Computed values

| Crystal | Symmetry | Case | Method | Remark | Result |
|---|---|---|---|---|---|
| monoclinic hafnium(IV) oxide | P2₁/c | N–Ti complex (N(O)–Ti(Hf)), charge +2, spin 1/2, on the O site with 3 Hf at a mean 2.08 Å, about C1 symmetry, nucleus: Ti with 6 O at 1.92 to 2.26 Å and 1 N at 2.01 Å, part of the defect, 2.01 Å from the atom with the most spin | PBEsol on HSE06 geometries | transition-metal guests' couplings missed their lab check; much of the isotropic part may be the PAW potential's error; the orbital term is left out, and may be large | ⁴⁷Ti isotropic hyperfine coupling constant 0.83 MHz |
| cubic scandium sesquioxide | Ia-3 | Al–H complex (Al(Sc)–Hᵢ), charge +1, C1 symmetry, local vibrational mode: the 3rd highest of 3, a bend or wag of H across its bond to O | PBEsol at r2SCAN's lattice | - | mode frequency (harmonic) 884 cm^-1 |
| CH₃CHI adsorbed on Ru(0001) with a precoverage of 2.9 PF₃ nm⁻² | - | periodic surface cell of 1.02 square nanometres | r2SCAN+rVV10//rev-vdW-DF2 | the same calculation in rev-vdW-DF2 missed its lab check on clean surfaces; an adsorbed state may be short-lived | ΔEf (vs. CH₄(g), HI(g), H₂(g)) 1.92 eV; weakening of adsorption relative to the clean surface (positive if weaker) -0.01 eV |
| homogeneous gas-phase silylation step NbBr₅ + Si₂Cl₆ → Nb(SiCl₃)Br₄ + SiBrCl₃ | - | - | ωB97M-V//ωB97X-D3(BJ) | - | Eckart κ(T) for the highest transition state at T = 100 °C 1; Eckart κ(T) for the highest transition state at T = 200 °C 1; Eckart κ(T) for the highest transition state at T = 300 °C 1; Eckart κ(T) for the highest transition state at T = 400 °C 1 |
| hydroxylated anatase TiO₂(001) at a terminal OH coverage of 4.7 nm⁻² | - | O atom (in C9H21O6Ti; bonded to C and Ti; accepting an H bond from O; one of 3 alike) of the adsorbed product of the step O-Ti(OiPr)3* + O3 → O-Ti(OiPr)2(OCMe2-OOOH)* (earlier: Ti(OiPr)4 binds at O-H and loses OiPr as iPrOH), surface concentration Γ = 0.78 nm⁻² | HSE06 ΔSCF on r2SCAN+rVV10 geometries | not checked against measurements; the real surface's full reconstruction is left out; the product may have lower forms | ΔEB O 1s vs. gas-phase Ti(OiPr)4 O bonded to C and Ti -0.09 eV |
| splitting of surface-bound SiH₃CH₃ into adsorbed SiH₂CH₃ and one hydrogen adatom on the silicon-terminated (10-12) face of TaSi₂ precovered with 6.5 iodine atoms per square nanometer | - | periodic surface cell of 1.53 square nanometres | harmonic transition-state theory on optB88-vdW//rev-vdW-DF2 | the same calculation in rev-vdW-DF2 missed its lab check on clean surfaces' barriers; an adsorbed state may be short-lived; the surface itself rearranges; the barrier may be far too high, as the path may not begin at the reactant's lowest pose; the layer rearranges into a higher form than its reference, and a lower one may exist; the search may have missed a lower arrangement of the layer; the barrier may be far too high, as the top wasn't joined to the reactant; getting through the layer probably has a higher barrier; no saddle, as the path falls straight to the products | log₁₀(k_−1/s⁻¹), reverse step, per site with θ = 1 for each reacting adsorbate, T = 300 °C 6.9 |
| hafnium(IV) carbide (HfC) | Fm-3m | vacancy-mediated migration of Au, on the Hf sublattice, in a pair with one Hf vacancy | RPBE on r2SCAN geometries | the same calculation in r2SCAN missed its lab check; an upper bound; a lower path may be missing | Ea for diffusion at constant cv 1.49 eV |
| amorphous Ga2O3 | - | O atom (bonded to 3 Ga; 2.80 Å from the defect) at interstitial H (charge -1; as H on metal; nearest metals Ga at 1.6 Å, Ga at 1.8 Å, Ga at 2.8 Å, Ga at 2.8 Å and Ga at 3.0 Å) | LAK on r2SCAN geometries | such values missed their lab check; a learned potential made the glass; usually not the lowest form at this charge; includes a lasting rearrangement of the glass | ¹⁷O quadrupolar coupling constant C_Q 4.57 MHz |
| cristobalite-like germanium(IV) selenide | I-42d | substitutional Cr impurity at the Ge site (Cr(Ge)) | r2SCAN+rVV10 | - | closest chromium–selenium distance, charge state -3 2.45 Å; Cr off-site displacement, q = -3 0.53 Å |
| β-phase Si₃N₄(0001) at coverages of 6.0 NH₂ nm⁻² and 6.0 NH nm⁻² | - | reaction N-SiH3* + N2H4 → N-SiH2(NHNH2)* + H2 (co-reactant's ligand exchange; following N-H* + SiH3(NiPr2) → N-SiH3* + HNiPr2; the grafted Si is bonded to one NH of the surface), computational cell spanning 1.50 nm^2 | HSE06-D3(BJ)//r2SCAN+rVV10 | r2SCAN+rVV10 missed its lab check on barriers; a higher saddle may lie on the way; the saddle covers only a later part of the step | transition-state energy above the adsorbed reactants 1.34 eV; transition-state energy relative to the separated reactants 0.91 eV |
| nitrided SiO2 on the polar faces of 4H-SiC | - | Si atom (bonded to 4 C at 1.87 to 1.96 Å; 2.5 Å from the defect's centre; 0.7 Å into the 4H-SiC from the interface at the Si face (0001) of 4H-SiC) at interstitial H (charge +1; 1.1 Å into the amorphous SiO2 from the interface at the Si face (0001) of 4H-SiC) in a stack | HSE06 ΔSCF | atoms' shifts narrowly missed their lab check; one small model of the interface; the frozen core made Si's shifts 12% too large in test molecules | ΔBE(Si 2p) vs. the interior average of defect-free 4H-SiC 0.70 eV |
| amorphous gallium zinc oxide with an atomic Ga:Zn ratio of 1:1 | - | Zn atom (bonded to 4 O; 3.86 Å from the defect) at interstitial H (charge -1; as H on metal; nearest metals Zn at 1.7 Å, Zn at 1.8 Å, Zn at 2.3 Å, Zn at 2.4 Å and Zn at 2.7 Å) | HSE06 on r2SCAN geometries | such values missed their lab check; a learned potential made the glass; usually not the lowest form at this charge; includes a lasting rearrangement of the glass | ⁶⁷Zn C_Q -23.9 MHz |